DFT results

β-Ga2O3 (C2/m), Se on O's site, charge +3, spin 1/2, on the O site with 3 Ga at a mean 1.91 Å, about C1 symmetry, nucleus: Ga with 5 O at 1.89 to 2.03 Å and 1 Se at 2.63 Å, 2.63 Å from the atom with the most spin; DD-PBE0 on HSE06 geometries (remark: this charge is never the stable one); quadrupole coupling eQVzz/h of ⁶⁹Ga: -11.1 MHz; net spin on the atom (in its Voronoi cell): 0.025 electrons
hexagonal gallium(III) nitride, N(i)–Fe(Ga) pair, charge +1, spin 5/2, about C1 symmetry, nucleus: Ga with 4 N at 1.89 to 1.91 Å, 3.63 Å from the atom with the most spin; PBEsol on HSE06 geometries (remark: a state with opposed spins is lower; not HSE06's ground state); quadrupole coupling eQVzz/h of ⁶⁹Ga: 41.2 MHz; net spin on the atom (in its Voronoi cell): -0.001 electrons